Calculated properties

| compound | symmetry | method | result |
|---|---|---|---|
| Ca4Ag3Ge | R-3m | r2SCAN | shear modulus G 24.4 GPa; Young modulus 61.6 GPa; Poisson's ratio 0.26; D_calc 4.71 g/cm^3; K 43.4 GPa; A_U 0.25 |
| Pd₅Sb | C2/m, no. 12 | r2SCAN | heat of formation -0.3 eV/atom |